Computed values

| Compound | Space group | System | Functional | Remark | Result |
|---|---|---|---|---|---|
| SnMoS2Se2 | P3m1 | - | rVV10 | - | electronic density of states near the Fermi level (within about 0.4 eV) 0.278 states/eV per atom |
| ThGa | Pnma, No. 62 | -1.5% [001] uniaxial strain | DFT (r2SCAN) | - | electronic density of states near the Fermi level (within about 0.4 eV) 0.830 states/eV per atom; energy relative to the unstrained structure 2.159 meV per atom; uniaxial stress (tension positive) -1.790 GPa |
| Ti₃Ta₃C₄N₂ | P4mm, No. 99 | - | DFT (r2SCAN) | - | electronic density of states near the Fermi level (within about 0.4 eV) 0.344 states/eV per atom |
| Rh₅Ga₂As | Pbam, No. 55 | - | DFT (PBEsol) | - | electronic density of states near the Fermi level (within about 0.4 eV) 0.542 states/eV per atom |
| Hf₄Zr₄C₃N₅ | Cm, No. 8 | - | vdW-DF-C09 | - | electronic density of states near the Fermi level (within about 0.4 eV) 0.261 states/eV per atom |
| WMoTa2S8 | P3m1 | at 1 GPa | DFT (r2SCAN) | doubtful | electronic density of states near the Fermi level (within about 0.4 eV) 0.312 states/eV per atom |
| NbTi₃Si₈ | Pmm2, No. 25 | +2% [100] uniaxial strain | DFT (PBE) | doubtful: the average over energy may be far from the value at the Fermi level itself, and can even change the other way | electronic density of states near the Fermi level (within about 0.4 eV) 0.343 states/eV per atom |
| HfTi₂VO₈ | Pmmm, No. 47 | ε = +2% along [001], all other strain components zero | DFT (PBEsol) | doubtful: the average over energy may be far from the value at the Fermi level itself, and can even change the other way | electronic density of states near the Fermi level (within about 0.4 eV) 0.248 states/eV per atom |